Si2CN4 (space group Aea2), Er on C's site, with chemical potentials relative to the elements of -5.01 eV for Er and 0 eV for C; r²SCAN with HSE06 band edges (remark: the host itself is unstable; the chemical potentials are unsure; not converged with the cell's size; the guest's 4f shell is frozen; not checked against measurements); defect formation energy at the valence band maximum (q = +2) 2.24 eV; defect formation energy at the valence band maximum (q = +1) 3.92 eV; defect formation energy at the valence band maximum (q = 0) 5.65 eV; defect formation energy at the valence band maximum (q = -1) 8.48 eV; defect formation energy at the valence band maximum (q = -2) 12.82 eV; formation energy (EF = Eg/2) 5.59 eV
process HF + ZrF3(OSi(OH)3) → Si(OH)4 + ZrF4 in the aqueous phase, undissociated molecules at 1 mol/L in pure water, no explicit solvent; DLPNO-CCSD(T)/CBS//B3LYP-D4 plus ωB97M-V/SMD solvation (remark: checked against only a few measurements; the continuum hydrates HF too weakly); reaction free energy at 25 °C -34.6 kJ/mol
a-InGaZnO (In:Ga:Zn = 1:3:2), O atom (neighbours Ga at 2.01 Å (which has 5 O), Zn at 2.04 Å (4 O), In at 2.20 Å (4 O), In at 2.20 Å (5 O); 3.93 Å from the defect) at an O vacancy holding one H (charge 0; as H on metal; the missing O was bonded to 1 In and 2 Ga; nearest metals Ga at 1.8 Å, Ga at 2.0 Å, In at 2.4 Å, Zn at 3.3 Å and In at 3.6 Å); r2SCAN (remark: not checked against measurements; a learned potential made the glass; this form is never the stable one in HSE06); ¹⁷O a_iso -126 MHz; smallest-magnitude principal component of the oxygen-17 hyperfine interaction -106 MHz; principal ¹⁷O hyperfine coupling constant of intermediate magnitude -106 MHz; largest-magnitude ¹⁷O A-tensor principal component -165 MHz
near-interface O vacancy holding 2 F atoms at SiO2 on (11-20)-oriented 4H-SiC, 0.6 Å into the amorphous SiO2 from interface 1; HSE06 (remark: one site in one model; one charge is only metastable; includes a wider rearrangement of the stack; its rebonding leaves an atom further out short of a bond; this method missed its lab check); ε(+1/0) − E_VBM, 4H-SiC -0.76 eV
Ge(100)-(2×1) with one OH and one H coadsorbed on each dimer in a non-alternating arrangement along the row, O atom (bonded to 2 Ge of the surface) of reacted O3 (split into O (on Ge) and O2 (on Ge)), coverage 0.78 per nm²; r²SCAN+rVV10 (remark: other products may be lower); shortest O–Ge_surf bond distance 1.75 angstrom; maximum O–Ge bond distance to the substrate 1.80 angstrom; height relative to the topmost heavy atom of the surface before adsorption -1.5 angstrom
gas-phase acac-for-silyl exchange Ni(acac)2 + SiH2Cl2 → Ni(SiHCl2)(acac) + Hacac, Hacac: acetylacetone (enol), acac: acetylacetonate; PBE0-D3(BJ)//ωB97X-D3(BJ) (remark: not checked against measurements; a ground state's spin is unsure; an atom bridges the metal and another atom in the product); ΔHr(T = 298 K) 127.1 kJ/mol
a-Al2O3/a-InGaZn4O7 stack, Zn atom (bonded to 3 O at 1.88 Å; 2.6 Å from the defect's centre; 2.7 Å into the amorphous InGaZn4O7 from the interface) at an O vacancy (charge +2; 1.4 Å into the amorphous InGaZn4O7 from the interface) in a stack; HSE06 ΔSCF (remark: atoms' shifts narrowly missed their lab check; one small model of the interface); ΔEB(Zn 2p) referenced to the average line position inside the a-InGaZn4O7 layer without the defect 1.14 eV
amorphous oxide of In and Ga in the atomic ratio 1:2, O atom (neighbours Ga at 1.88 Å (which has 4 O), Ga at 1.93 Å (4 O), In at 2.15 Å (5 O); 2.35 Å from the defect) at interstitial H (charge -1; as H on metal; nearest metals Ga at 1.6 Å, Ga at 1.8 Å, Ga at 2.9 Å, Ga at 3.1 Å and In at 3.2 Å); r²SCAN ΔSCF (remark: not checked against measurements; a learned potential made the glass; usually not the lowest form at this charge; includes a lasting rearrangement of the glass; without the cell's charged background, about 0.2 eV higher per unit of positive charge); ΔBE(O 1s) relative to the O mean in the defect-free film -0.30 eV
amorphous oxide of In and Zn in the atomic ratio 2:1, In atom (bonded to 4 O and 2 H; to 5 O without the defect; 1.85 Å from the defect) at an O vacancy holding two H (charge 0; as two H on metals; the missing O was bonded to 3 In and 1 Zn; nearest metals In at 2.0 Å, In at 2.1 Å, In at 2.4 Å, Zn at 2.7 Å and In at 3.3 Å); HSE06 on r²SCAN geometries (remark: such values missed their lab check, which had only other elements; a learned potential made the glass); QCC C_Q for In-115 109 MHz
freestanding (101)-oriented tetragonal HfO2 (P42/nmc) thin film with a thickness of 6 cation layers, indexed on a 3.6 × 3.6 × 5.2 Å cell, with 2 H2O taken up on each face, doped with 2 Al for Hf and 1 O vacancy per 45 Å² cell, dopants in the second cation layer at the face with the lower vacuum level before doping; r²SCAN+rVV10 (remark: not checked against measurements; includes the doped film's leaving its phase; sensitive to the arrangement of H); mean doping-induced bond-vector change in cation layer 1 from the face with the higher pre-doping vacuum level 0.08 angstrom; mean doping-induced bond-vector change in cation layer 2 from the face with the higher pre-doping vacuum level 0.19 angstrom; mean doping-induced bond-vector change in cation layer 3 from the face with the higher pre-doping vacuum level 0.36 angstrom; mean doping-induced bond-vector change in cation layer 4 from the face with the higher pre-doping vacuum level 0.47 angstrom; mean doping-induced bond-vector change in cation layer 5 from the face with the higher pre-doping vacuum level 0.73 angstrom; mean doping-induced bond-vector change in cation layer 6 from the face with the higher pre-doping vacuum level 0.89 angstrom
pristine (110) facet of rutile-type TiO2, O atom (in OH; bonded to H, and to Ti of the surface) of the adsorbed product of the step H2O → OH* + H* (H2O dissociates at a bond to H), coverage 0.87 per nm²; PBEsol ΔSCF on r²SCAN+rVV10 geometries (remark: the product may have lower forms); O 1s core-level binding energy (CLBE, from the surface's pre-adsorption vacuum level, aligned to one measured peak) 537.04 eV; EB(O 1s) − EB(substrate O 1s) 0.93 eV
amorphous SiO2 surface model (OH coverage = 4.1 nm⁻²), band of the O-H stretch of hydrogen-bonded OH bonded to Si (the lower in wavenumber of 2 such; one mode per cell) at the reacting site before the step O-H* + O-Si(nPr)Cl2* → (O)2Si(nPr)Cl* + HCl (earlier: Si(nPr)Cl3 binds at O-H and loses Cl as HCl), 1.5 nm² cell; PBEsol (remark: one small patch, and a learned potential made the glass); avg. bond length (stretching bonds) 0.998 angstrom
a-InGaZnO (In:Ga:Zn = 3:2:1), nearest metal to an H on metal at an O vacancy holding one H (charge +1); LAK ΔSCF on r²SCAN geometries (remark: not checked against measurements; a learned potential made the glass; some sites include a lasting rearrangement of the glass); 1-standard-deviation spread of the Ga 2p XPS chemical shift over the 13 sites at which that atom is gallium 0.30 eV; 1-standard-deviation spread of the In 3d XPS chemical shift over the 10 sites at which that atom is indium 0.29 eV
one C atom on free-standing graphene with a divacancy rebuilt as three pentagons and three heptagons, at the transition state for passing through; r²SCAN+rVV10 (remark: bonds of the sheet break open; changing places with one of the sheet's atoms may be far easier); distance d from the membrane midplane 0.00 angstrom; Bader charge q on the C atom -0.52 e; magnetic moment in the PAW sphere of C 0.54 μ_B; shortest distance from the guest C to the sheet's C 1.31 Å; maximum displacement of the membrane atoms 0.47 angstrom; total spin magnetic moment 1 μ_B
the reaction SiCl2F* → SiClF* + Cl* on Mo/Si-terminated tetragonal MoSi2(110); harmonic transition-state theory on RPBE//rev-vdW-DF2; log10(k1/s⁻¹), forward step, T = 200 °C 13.0; log10(k1/s⁻¹), forward step, T = 300 °C 13.1; log10(k1/s⁻¹), forward step, T = 400 °C 13.1; log10 of the reverse reaction rate per site in s⁻¹ at unit coverages and 300 °C 10.7
CaF2(111), reaction CaH* + F* + SiH4(g) → CaH2* + SiH3F(g) at a top Ca atom (originally bonded to 7 F), 1.52 nm² cell; ωB97M-V//r²SCAN+rVV10 (remark: not checked against measurements); ΔE_uptake of the ligand 1.32 eV
a shorted capacitor of polar (Pca21) Hf0.5Zr0.5O2 (001) between Si-ended CoSi2(001) electrodes, 8 cation planes thick, ordered alloy, fluorite-type CoSi2 strained to fit the film, abrupt single-domain model, polarization counted from cubic fluorite, with 1/2 H added for each outermost cation at its top interface, polarized away from the top interface; TASK on r²SCAN+rVV10 geometries (remark: not checked against measurements; the electrode is strained by up to 5.1%); change in the top electron barrier on going from the stoichiometric to the off-stoichiometric interface -0.12 eV
a-HfO2, initially bare, with O swapped for 2 F at 7.5 nm⁻², recoil ejection of HfF from the surface, kick along the outward normal to the group HfF as a whole, which has 1 Hf-O and 5 Hf-F bonds to the surface and whose Hf lies 2.21 Å below the highest atom, 1.19 nm² cell at 0 K, one trajectory after a recoil of 15.19 eV; r²SCAN molecular dynamics (remark: may be off, as the trajectory didn't conserve energy well; a learned potential made the glass); potential energy change at 14.75 fs 1.56 eV; potential energy change at 27.58 fs 3.19 eV; potential energy change at 46.87 fs 4.45 eV; potential energy change at 65.16 fs 5.58 eV; potential energy change at 87.57 fs 6.14 eV; potential energy change at 116.18 fs 7.23 eV
(La, W):ZrO2, antipolar orthorhombic Pbca, La/(all cations) = 6.25%, W/(all cations) = 3.12%, stress-free, one quasi-random Zr29La2WO64 cell; PBEsol (remark: not checked against measurements); shortest edge length of the pseudo-cubic unit cell 5.061 angstrom; pseudocubic lattice parameter bpc, with apc ≤ bpc ≤ cpc 5.106 angstrom; largest of the three pseudocubic cell lengths 5.268 angstrom
the reaction Ir(CH2CHCH2)* → Ir(CH2CHCH)* + H* on Si-terminated IrSi(011) (axes b < a < c) precovered with 15.3 Si per nm², 1.57 nm² cell; harmonic transition-state theory on rev-vdW-DF2 (remark: this method missed its lab check on clean surfaces' barriers; the surface itself rearranges; an adsorbed state may be short-lived; the layer is metastable); log10(k1/s⁻¹), forward step, T = 200 °C -10.6; log10(k1/s⁻¹), forward step, T = 300 °C -6.5; log10(k1/s⁻¹), forward step, T = 400 °C -3.6
vanadium aluminium carbide (V2AlC) (space group P63/mmc), Re diffusion via vacancies, on Al's site, paired with a vacancy of Al; r2SCAN (remark: not checked against measurements; activation energies built on it missed their lab check); migration energy in the (001) plane 1.51 eV; maximum saddle-point energy of the dopant-moving jumps, with the lowest dopant–vacancy pair as zero 1.51 eV
gas-phase reaction LaCl3(NCMe) → LaCl3 + MeCN, NCMe: acetonitrile; ωB97M-V//PBE0-D3(BJ) (remark: not checked against measurements); Gibbs free energy change of the reaction at 700 K and 1 bar 8 kJ/mol
an SnS-type monolayer of SnSiSeTe (Si and Te above, Sn and Se below), relaxed from a polar start; HSE06 on r²SCAN+rVV10 geometries (remark: not checked against measurements; another form is lower than the polar one); calculated band gap 0.80 eV
Si0.5Ge0.5(001)(2×1) with chemisorbed H on all spectator sites, band of the antisymmetric deformation of GeH3 bonded to Si (4 modes per cell) at the reacting site after the step Ge2H6(g) → GeH3* + GeH3* (at the two atoms of one dimer (bare Si and bare Si)), 2.5 nm² cell; PBEsol (remark: not checked against measurements; the product may have lower forms; rough, from few k-points); integrated IR absorption intensity per cell, summed over both in-plane polarisations 220 km/mol